At the r²SCAN level, PtIrNbTi (#47) shows a mean Bader charge on titanium atoms of 1.41 e, a mean Bader charge on niobium atoms of 1.17 e, a mean Bader charge on iridium atoms of -1.24 e and a mean Bader charge on platinum atoms of -1.34 e.